Calculations on the initial uptake of bis(ethylcyclopentadienyl)ruthenium after the inhibitor aniline (100 Pa; a layer with a one-molecule gap in each cell wherever it stays) on bare Ru(0001) versus 4H-SiC(0001), with one OH on each top Si atom (precursor at 10 Pa) with transition-state theory on r²SCAN+rVV10 (no better than guessing on published processes) (remark: this method missed its lab check on sticking probabilities; first steps on ideal surfaces, not a film's selectivity; this approach missed its lab check on selectivity; uptake on Ru(0001) may be too high; uptake on hydroxylated SiC may be too high) yield a log10 of the uptake rate on Ru(0001) over that on hydroxylated SiC (150 °C) of 31.0, a log10 of the uptake rate on Ru(0001) over that on hydroxylated SiC (250 °C) of 26.3 and a log10 of the uptake rate on Ru(0001) over that on hydroxylated SiC (350 °C) of 23.0.